Ga2La5 in C2/c, (001)-oriented surface, film thickness 13.0 Å
functional: r²SCAN
N(E) within ~0.2 eV of EF: 1.147 states/eV per atom

CaCuAl, (100) film, about 14 Å thick (on the ordered crystal's own axes), with Pt for the outermost Cu
functional: LDA
remark: doubtful
N(E) within ~0.2 eV of EF: 0.555 states/eV per atom

GaCu2Zr in P6_3/mmc
functional: r²SCAN
N(E) within ~0.2 eV of EF: 0.419 states/eV per atom

MoTa4 in I4/m, (100)-oriented surface, film thickness 14.6 Å
functional: r2SCAN+D3(BJ)
N(E) within ~0.2 eV of EF: 0.941 states/eV per atom

Ti6C5, thin film exposing the (110) face, about 9 Å thick, with niobium in place of the outermost titanium
functional: HISS
N(E) within ~0.2 eV of EF: 0.278 states/eV per atom
degree of spin polarisation around EF: 20.20 %
largest local magnetic moment (spin contribution): 0.250 μB

Ag4Si in P-42_1c, (110)-oriented surface, film thickness 7.7 Å
functional: HSEsol
remark: doubtful
N(E) within ~0.2 eV of EF: 0.196 states/eV per atom

NiScC2, thin film exposing the (100) face, about 8 Å thick, with copper in place of the outermost nickel
functional: r²SCAN
N(E) within ~0.2 eV of EF: 0.377 states/eV per atom
degree of spin polarisation around EF: 7.94 %
largest local magnetic moment (spin contribution): 0.173 μB

Bi2Sn4P in R-3m, (10-11)-oriented surface, film thickness 7.4 Å
functional: HSE06
remark: doubtful
N(E) within ~0.2 eV of EF: 0.377 states/eV per atom

HgTi, thin film exposing the (101) face, about 14 Å thick, with silver in place of the outermost mercury
functional: HSE12
N(E) within ~0.2 eV of EF: 0.372 states/eV per atom
degree of spin polarisation around EF: 19.49 %
largest local magnetic moment (spin contribution): 1.738 μB

InAg2Mg8 in Imm2, (010)-oriented surface, film thickness 21.3 Å
functional: HSE06
N(E) within ~0.2 eV of EF: 0.317 states/eV per atom

Y3Fe2B2N3 in I4/mmm
functional: r²SCAN
N(E) within ~0.2 eV of EF: 0.230 states/eV per atom
degree of spin polarisation around EF: -9.35 %
largest local magnetic moment (spin contribution): 1.688 μB

ZnPtBa in P-6m2, (11-20)-oriented surface, film thickness 13.2 Å
functional: HSE06
remark: doubtful
N(E) within ~0.2 eV of EF: 0.321 states/eV per atom

SnCu2Sc2 in Cmmm, (110)-oriented surface, film thickness 15.8 Å
functional: vdW-DF3-opt1
N(E) within ~0.2 eV of EF: 0.808 states/eV per atom

Ga2CoFe4 in R-3m
functional: HSE06
N(E) within ~0.2 eV of EF: 0.332 states/eV per atom
degree of spin polarisation around EF: -31.99 %
largest local magnetic moment (spin contribution): 2.893 μB

ZrCaP in P4/nmm, (001)-oriented surface, film thickness 7.7 Å
functional: PBEsol
N(E) within ~0.2 eV of EF: 0.296 states/eV per atom

ZrHf2Mg in P4mm, (110)-oriented surface, film thickness 10.9 Å
functional: r2SCAN+SOC
N(E) within ~0.2 eV of EF: 1.099 states/eV per atom